rhombohedral PbSSnTe (R3m, no. 160), $\mathrm{As_{Te}}$ center, site fraction 1/7 by optB88-vdW => theoretical largest E$_g$ near the Fermi energy 0.516 eV, theoretical HOMO-LUMO energy gap ΔE$_{HL}$ 0.000 eV